| formula | symmetry | case | method | remark | result | experiment |
|---|---|---|---|---|---|---|
| (010)-oriented C54-TiSi2 surface | - | 10.2 Å film | PBE | - | density of states within about 0.2 eV of the Fermi energy 0.563 states/eV per atom | - |
| Co2Cu3 intermetallic | Immm | - | PBEsol | - | density of states within about 0.2 eV of the Fermi energy 1.044 states/eV per atom; spin polarization near EF -68.16 %; largest atomic spin magnetic moment 1.644 μB | - |
| aluminum antimonide (AlSb) | I-4m2 | (100) surface plane, 21.7 Å film | rev-vdW-DF2 | - | density of states within about 0.2 eV of the Fermi energy 0.345 states/eV per atom | - |
| vanadium sulfide (VS2) | P-3m1 | 2D sheet, 2 layers | r2SCAN | - | density of states within about 0.2 eV of the Fermi energy 0.682 states/eV per atom | - |
| platinum nickel silicide (PtNiSi2) | - | film, in (110) orientation,, about 9 Å thick | PBEsol | - | density of states within about 0.2 eV of the Fermi energy 0.214 states/eV per atom | - |
| PdSn4 | Ccce | (001) surface, 13.1 Å film | r2SCAN | doubtful | density of states within about 0.2 eV of the Fermi energy 0.465 states/eV per atom | - |
| iron nickel boride (FeNiB) | Fmmm | (110) surface plane, 3.6 Å film | PBEsol | - | density of states within about 0.2 eV of the Fermi energy 0.964 states/eV per atom; spin polarization near EF -48.07 %; largest atomic spin magnetic moment 2.461 μB | - |
| NiCu5 | C2/m | (010) surface, 11.3 Å film | r2SCAN | doubtful | density of states within about 0.2 eV of the Fermi energy 0.383 states/eV per atom | - |
| MnAu2 intermetallic | I4/mmm | - | PBEsol | - | density of states within about 0.2 eV of the Fermi energy 0.312 states/eV per atom; average Fermi velocity 8.156 10⁵ m/s; spin polarization near EF 0.45 %; largest atomic spin magnetic moment 3.713 μB | ordered moment 3.04 μB (tetragonal, for Mn, 290 K) |
| cobalt germanide (Co3Ge2) | P-6m2 | - | r2SCAN+rVV10 | - | density of states within about 0.2 eV of the Fermi energy 0.723 states/eV per atom; spin polarization near EF -42.22 %; largest atomic spin magnetic moment 1.216 μB | - |
| VO2(R) | - | (001) surface plane, 7.1 Å film | PBE | - | density of states within about 0.2 eV of the Fermi energy 0.452 states/eV per atom; spin polarization near EF 95.24 %; largest atomic spin magnetic moment 0.989 μB | - |
| Pt3SSe2Te3 | P3m1 | 2D sheet, 1 layer | LDA | doubtful | density of states within about 0.2 eV of the Fermi energy 0.271 states/eV per atom | - |
| AgAl3 intermetallic | - | film, in (100) orientation,, about 10 Å thick ({111} on the underlying cubic axes), with In for the outermost Al | LDA | doubtful | density of states within about 0.2 eV of the Fermi energy 0.414 states/eV per atom | - |
| LuLa intermetallic | - | film, in (11-20) orientation,, about 11 Å thick, with Ca for the outermost La | optB88-vdW | - | density of states within about 0.2 eV of the Fermi energy 1.472 states/eV per atom | - |
| Ge5C | I-4m2 | - | PBEsol | - | density of states within about 0.2 eV of the Fermi energy 0.116 states/eV per atom | - |
| (110)-oriented B2 CoFe surface | Pm-3m | 11.9 Å film | PBEsol | - | density of states within about 0.2 eV of the Fermi energy 0.654 states/eV per atom; spin polarization near EF -49.97 %; largest atomic spin magnetic moment 2.840 μB | - |
| TiSbSe2Te2 | Pm | 2D sheet, 1 layer | PBE | - | density of states within about 0.2 eV of the Fermi energy 0.350 states/eV per atom | - |
| AlZr intermetallic | P-6m2 | - | optB86b-vdW | - | density of states within about 0.2 eV of the Fermi energy 1.139 states/eV per atom; average Fermi velocity 3.505 10⁵ m/s | - |
| AuCu2Sn3 | C2/m | (100) surface, 10.9 Å film | LDA | - | density of states within about 0.2 eV of the Fermi energy 0.425 states/eV per atom | - |
| Cr | - | film, in (111) orientation,, about 11 Å thick | r2SCAN | - | density of states within about 0.2 eV of the Fermi energy 0.934 states/eV per atom | - |
| Ni2GeSi | P21 | (100) surface, 18.2 Å film | RPBE | - | density of states within about 0.2 eV of the Fermi energy 0.381 states/eV per atom | - |
| In2Te3 | R-3m | sheet, 1 layer | LDA (VWN)+SOC | - | density of states within about 0.2 eV of the Fermi energy 0.438 states/eV per atom | - |
| 1T-TaS2 | - | 2D sheet, 2 layers | LDA | - | density of states within about 0.2 eV of the Fermi energy 0.544 states/eV per atom | - |
| monoclinic CoSb2 | P21/c | (001) surface, 11.5 Å film | LDA | doubtful | density of states within about 0.2 eV of the Fermi energy 0.630 states/eV per atom | - |